| crystal | case | theory | remark | molecular adsorption energy (negative if bound) [eV] |
|---|---|---|---|---|
| bare Ru(0001) | bis(hexafluoroacetylacetonato)copper adsorbed on a full inhibitor layer of (dimethylamino)trimethylsilane (bound by SiMe3(NMe2) → SiC5H14N* + ½ H2; 1.9 per nm²), 1.57 nm² cell | rev-vdW-DF2//r2SCAN+rVV10 | not checked against measurements; the adsorbed precursor is ionized, so this holds only at about one per cell | -1.21 |